formula; space group; theory; result
Cs3Pb2F7; #139; r2SCAN with spin–orbit coupling; "valence-band spin splitting 0.00 meV; valence-band spin-splitting coefficient α 0.00 eV Å; conduction-band spin splitting 0.00 meV; conduction-band spin-splitting coefficient α 0.00 eV Å"
Cs2CaCl3F; #71; r2SCAN with spin–orbit coupling; "valence-band spin splitting 0.00 meV; valence-band spin-splitting coefficient α 0.00 eV Å; conduction-band spin splitting 0.00 meV; conduction-band spin-splitting coefficient α 0.00 eV Å"
BaHI2; #12; r2SCAN with spin–orbit coupling; "valence-band spin splitting 0.00 meV; valence-band spin-splitting coefficient α 0.00 eV Å; conduction-band spin splitting 0.00 meV; conduction-band spin-splitting coefficient α 0.00 eV Å"
RbCeScSe5; #63; r2SCAN with spin–orbit coupling; "valence-band spin splitting 0.00 meV; valence-band spin-splitting coefficient α 0.00 eV Å; conduction-band spin splitting 0.00 meV; conduction-band spin-splitting coefficient α 0.00 eV Å"
Zr2Ni2AlSb; #122; r2SCAN with spin–orbit coupling; "valence-band spin splitting 14 meV; conduction-band spin splitting 0.00 meV; conduction-band spin-splitting coefficient α 0.06 eV Å"
RbP4N7; #62; r2SCAN with spin–orbit coupling; "valence-band spin splitting 0.00 meV; valence-band spin-splitting coefficient α 0.00 eV Å; conduction-band spin splitting 0.00 meV; conduction-band spin-splitting coefficient α 0.00 eV Å"
MgCoIO6; #149; r2SCAN with spin–orbit coupling; "valence-band spin splitting 9 meV; conduction-band spin splitting 14 meV"
Mg3WO6; #14; r2SCAN with spin–orbit coupling; "valence-band spin splitting 0.00 meV; valence-band spin-splitting coefficient α 0.00 eV Å; conduction-band spin splitting 0.00 meV; conduction-band spin-splitting coefficient α 0.00 eV Å"